In adatom on a free-standing 1T-HfSe2 monolayer with a nearest-neighbour Se divacancy across the layer, one vacancy in the top and one in the bottom face (saddle-point geometry for through-sheet diffusion) was studied in r2SCAN+rVV10 (remark: the spin state depends on the k-mesh), where its In magnetic moment (Hirshfeld) equals 0.28 μ_B and its total magnetization equals 1 μ_B.
Within r2SCAN+rVV10, one In atom on defect-free freestanding single-layer 1T-SnS2 (as adsorbed) (remark: the spin state depends on the k-mesh) is found to have an In magnetic moment (Hirshfeld) of 0.06 μ_B and a total magnetization of 1 μ_B.
Within r2SCAN+rVV10, single In atom on unsupported graphene with a six-carbon pore, one hexagon in size, whose 6 pore-edge atoms are substituted by O (as adsorbed) (remark: the spin state depends on the k-mesh) is found to have an In magnetic moment (Hirshfeld) of 0.00 μ_B and a total magnetization of 0.67 μ_B.